r2SCAN+rVV10 gives P42/nmc tetragonal HfO2 containing 6.25% silicon on the metal sites (in-plane lattice fixed to the polar phase's (001) plane at -2% biaxial strain, most stable orientation of this phase, one Hf30Si2O64 special quasirandom structure) (remark: not checked against measurements; the tetragonal cell is distorted, and is tetragonal only on average) a theoretical bandgap energy (counting any defect levels) of 4.94 eV.
HSE06 on r2SCAN+rVV10 geometries predicts that polar o-phase (Pca21) HfO2 containing uncompensated O vacancies at a site concentration of 3.12% (epitaxial (001) film, in-plane biaxial strain of 0%, Hf32O62 supercell) (remark: not checked against measurements) has a theoretical bandgap energy (counting any defect levels) of 2.17 eV.
DFT-LDA predicts that rutile TiO2 with 1 Ti replaced by Bi and 1 O by F in a supercell of 8 formula units (lowest-energy configuration found, relaxed to zero stress, space group Cm) (remark: not checked against measurements) has a theoretical bandgap energy of 1.57 eV.
DD-PBE0 on r2SCAN+rVV10 geometries predicts that rutile-type TiO2 with 2 substitutional Al on the Ti sublattice and 1 vacancy on the O sublattice per 16-formula-unit cell (lowest arrangement found, (110) film at 0% biaxial strain, space group Fmm2) (remark: not checked against measurements; for one orientation of the dopants) has a theoretical bandgap energy of 3.30 eV.
HSE06 on r2SCAN+rVV10 geometries gives the tetragonal P42/nmc phase of HfO2 with 12.5% Ce on cation sites, the dopants filling neighbouring cation planes one after another, planes normal to the polar phase's b axis (Hf28Ce4O64 periodic cell, no epitaxial constraint, relaxed lattice) (remark: not checked against measurements) a theoretical bandgap energy (counting any defect levels) of 4.11 eV.
hybrid DFT (HSE06) predicts that P42/nmc-phase ZrO2 with 6.25% Al and 6.25% Gd cation substitution, compensated by vacancies on 3.12% of the O sites (relaxed lattice parameters and positions (zero stress), one Zr28Al2Gd2O62 SQS, no configurational averaging) (remark: not checked against measurements; 4f levels left out) has a theoretical bandgap energy (counting any defect levels) of 5.55 eV.
HSE06 on r2SCAN+rVV10 geometries gives ZrO2:(Ga,Ta) in the polar Pca2₁ phase, on 3.12% and 3.12% of cation sites respectively (stress-free cell, one SQS of composition Zr30GaTaO64, uniform +P to -P reversal, polar ↔ spacer layers) (remark: the band's highest image may be no saddle; another path to the same state is lower) a theoretical bandgap energy (at the transition state) of 5.82 eV.
HSE06 on r2SCAN+rVV10 geometries predicts that Hf0.5Zr0.5O2:(Y,Ta) in the polar Pca2₁ phase, on 6.25% and 6.25% of cation sites respectively (zero stress, one Hf14Zr14Y2Ta2O64 SQS supercell, coherent switching, oxygen moving across the cation planes, Pbcm pathway) has a theoretical bandgap energy (at the transition state) of 5.24 eV.
HSE06 on r2SCAN+rVV10 geometries predicts that rutile-type TiO2 with 2 substitutional Y on the Ti sublattice and 1 vacancy on the O sublattice per 8-formula-unit cell (Imm2 configuration, lowest in energy of those found, (110) film with biaxial strain η = 0%) (remark: not checked against measurements; for one orientation of the dopants) has a theoretical bandgap energy of 4.18 eV.
r2SCAN+rVV10 gives polar orthorhombic (Pca21) Hf0.5Zr0.5O2 with Gd on 6.25% of the cation sites and compensating vacancies on 1.56% of the O sites (in-plane lattice fixed to the polar phase's (001) plane at -3% biaxial strain, most stable orientation of this phase, one Hf15Zr15Gd2O63 special quasirandom structure) (remark: not checked against measurements; 4f levels left out) a theoretical bandgap energy (counting any defect levels) of 3.86 eV.
DFT (r2SCAN) predicts that B1-phase GaN with Yb occupying 25% of cation sites (relaxed lattice parameters and positions (zero stress), one Ga36Yb12N48 SQS, no configurational averaging) (remark: the same calculation in HSE06 missed its lab check; 4f levels left out) has a theoretical bandgap energy (counting any defect levels) of 1.92 eV.
HSE06 on r2SCAN+rVV10 geometries gives sphalerite-type AlN with Mg and Hf occupying 4.17% and 4.17% of the cation sublattice, respectively (relaxed lattice parameters and positions (zero stress), one Al44Mg2Hf2N48 SQS, no configurational averaging) (remark: this method missed its lab check) a theoretical bandgap energy (counting any defect levels) of 3.45 eV.
r2SCAN+rVV10 gives sphalerite-type AlN with Zn and Ta occupying 33.3% and 16.7% of the cation sublattice, respectively (relaxed lattice parameters and positions (zero stress), one Al24Zn16Ta8N48 SQS, no configurational averaging) (remark: the same calculation in HSE06 missed its lab check) a theoretical bandgap energy (counting any defect levels) of 0.81 eV.
HSE06 on r2SCAN+rVV10 geometries predicts that wurtzite AlN with 33.3% Lu on the cation sublattice ((0001) film, equibiaxial strain -2%, one SQS realization (Al32Lu16N48), lowest unconstrained path found for polarization switching in 48 f.u.) has a theoretical bandgap energy (at the transition state) of 4.00 eV.
DFT (r2SCAN) gives tetragonal (P42/nmc) ZrO2 with Sb on 18.8% of the cation sites and compensating vacancies on 4.69% of the O sites (stress-free, one quasi-random Zr26Sb6O61 cell) (remark: not checked against measurements; the tetragonal cell is distorted, and is tetragonal only on average) a theoretical bandgap energy (counting any defect levels) of 3.25 eV.
DFT-LDA gives a perovskite SrTiO3 supercell of 8 formula units with 2 Ti replaced by In and 1 O removed (stress-free P1 structure, lowest-energy arrangement identified) (remark: not checked against measurements) a theoretical bandgap energy of 2.02 eV.
hybrid DFT (HSE06) gives wurtzite AlN with 8.33% La on the cation sublattice (relaxed lattice parameters and positions (zero stress), one Al44La4N48 SQS, no configurational averaging) (remark: this method missed its lab check) a theoretical bandgap energy (counting any defect levels) of 4.25 eV.
HSE06 on r2SCAN+rVV10 geometries gives polar orthorhombic (Pca21) ZrO2 with Ge on 6.25% of the cation sites (clamped to the polar phase's (001) plane at +2% biaxial strain, in its own lowest orientation, one quasi-random Zr30Ge2O64 cell) (remark: not checked against measurements) a theoretical bandgap energy (counting any defect levels) of 5.48 eV.
DFT (r2SCAN) predicts that wurtzite AlN with Zn on 16.7% of the cation sites and Hf on 16.7% of the cation sites ((0001) film at -3% biaxial strain, one quasi-random Al32Zn8Hf8N48 cell) (remark: the same calculation in HSE06 missed its lab check) has a theoretical bandgap energy (counting any defect levels) of 2.16 eV.
HSE06 on r2SCAN+rVV10 geometries gives w-Al0.75Sc0.25N with 6.25% Si and 2.08% compensating vacancies on the cation sublattice ((0001) film, in-plane biaxial strain +2%, a single quasi-random Al32Sc12Si3N48 configuration) (remark: this method missed its lab check) a theoretical bandgap energy (counting any defect levels) of 3.93 eV.
DFT (PBEsol) predicts that Ruddlesden-Popper-type Sr2TiO4 ((001) film, -1% epitaxial strain, I4/mmm structure) (remark: not checked against measurements) has a theoretical bandgap energy of 2.06 eV.
r2SCAN+rVV10 predicts that the 180° domain wall on (010) in polar orthorhombic (Pca21) ZrO2 (Pbca-like wall (tetragonal pattern reversed, polar layers in register), -1% biaxial strain across the polar axis) (remark: not checked against measurements) has a theoretical bandgap energy (of a single domain, on the supercell's k-mesh) of 4.40 eV, a theoretical bandgap energy (with the walls, on the supercell's k-mesh) of 4.36 eV, an upward shift of the valence band top from its single-domain position of -0.01 eV and a conduction-band edge shift relative to a single domain of -0.04 eV.
HSE06 on r2SCAN+rVV10 geometries gives monoclinic (P21/c) ZrO2 with Cr on 12.5% of the cation sites and compensating vacancies on 3.12% of the O sites (stress-free, one quasi-random Zr28Cr4O62 cell) (remark: not checked against measurements) a theoretical bandgap energy (counting any defect levels) of 3.87 eV.
r2SCAN+rVV10 gives tetragonal (P42/nmc) HfO2 with Y on 18.8% of the cation sites and compensating vacancies on 4.69% of the O sites (stress-free, one quasi-random Hf26Y6O61 cell) (remark: not checked against measurements; the tetragonal cell is distorted, and is tetragonal only on average; nearer to cubic than to tetragonal) a theoretical bandgap energy (counting any defect levels) of 4.69 eV.
r2SCAN+rVV10 gives Ba-doped tetragonal (P42/nmc) HfO2 with Ba on 3.12% of cation sites and compensating vacancies on 1.56% of O sites (in-plane lattice fixed to the polar phase's (111) plane at +2% biaxial strain, most stable orientation of this phase, one Hf31BaO63 special quasirandom structure) (remark: not checked against measurements; the tetragonal cell is distorted, and is tetragonal only on average) a theoretical bandgap energy (counting any defect levels) of 4.71 eV.
DFT (PBEsol) predicts that rock-salt MgO with 4 Be for Mg in 16 formula units (lowest arrangement found, stress-free, space group Pmn21) (remark: not checked against measurements) has a theoretical bandgap energy of 4.63 eV.
HSE06 on r2SCAN+rVV10 geometries gives polar orthorhombic (Pca21) ZrO2 with Ba on 3.12% of the cation sites and compensating vacancies on 1.56% of the O sites ((111) film at 0% biaxial strain, one quasi-random Zr31BaO63 cell, uniform polarization reversal with the polar and spacer layers swapping roles) a theoretical bandgap energy (at the transition state) of 5.36 eV.
HSE06 on r2SCAN+rVV10 geometries predicts that polar orthorhombic (Pca21) Hf0.5Zr0.5O2 with Ga on 18.8% of the cation sites and compensating vacancies on 4.69% of the O sites (no applied stress, one quasirandom Hf13Zr13Ga6O61 supercell, lowest-energy route found for polarity inversion of 32 f.u., path unconstrained) has a theoretical bandgap energy (at the transition state) of 4.89 eV.
HSE06 on r2SCAN+rVV10 geometries predicts that Sr-substituted m-phase Hf0.5Zr0.5O2 (P21/c) with a Sr cation fraction of 3.12% and a compensating O-vacancy fraction of 1.56% (in-plane lattice fixed to the polar phase's (111) plane at 0% biaxial strain, most stable orientation of this phase, one Zr16Hf15SrO63 special quasirandom structure) (remark: not checked against measurements; the monoclinic phase is strongly distorted) has a theoretical bandgap energy (counting any defect levels) of 5.34 eV.
HSE06 on r2SCAN+rVV10 geometries gives antipolar orthorhombic (Pbca) Hf0.5Zr0.5O2 with Ce on 6.25% of the cation sites (clamped to the polar phase's (111) plane at -1% biaxial strain, in its own lowest orientation, one quasi-random Hf15Zr15Ce2O64 cell) (remark: not checked against measurements) a theoretical bandgap energy (counting any defect levels) of 4.21 eV.
DFT (r2SCAN) predicts that antipolar orthorhombic ZrO2 (space group Pbca) in which lanthanum and gadolinium substitute for 3.12% and 3.12% of the cations, respectively, and 1.56% of the oxygen sites are left empty to compensate (relaxed lattice parameters and positions (zero stress), one Zr30LaGdO63 SQS, no configurational averaging) (remark: not checked against measurements; 4f levels left out) has a theoretical bandgap energy (counting any defect levels) of 4.04 eV.
DFT-LDA predicts that rutile-type TiO2 with 2 substitutional Ga on the Ti sublattice and 1 vacancy on the O sublattice per 8-formula-unit cell (lowest-energy configuration found, (110) film coherently strained to RuO2, space group P1) (remark: not checked against measurements; for one orientation of the dopants) has a theoretical bandgap energy of 1.96 eV.